DFT results

bare C54-TiSi2(001) versus amorphous SiO2 with 4.1 OH per nm², initial uptake of (ethylcyclopentadienyl)(pyrrolyl)ruthenium with no inhibitor, precursor at 10 Pa; transition-state theory on rev-vdW-DF2//r2SCAN+rVV10 (no better than guessing on published processes) (remark: this method missed its lab check on sticking probabilities; first steps on ideal surfaces, not a film's selectivity; one patch of a glass that a learned potential made; the slab has a lower form; this approach missed its lab check on selectivity; uptake on SiO2 is rough; uptake on TiSi2(001) may be too high); log10 of the uptake rate ratio, TiSi2(001) versus SiO2, 250 °C: 5.6; log10 of the uptake rate ratio, TiSi2(001) versus SiO2, 350 °C: 4.8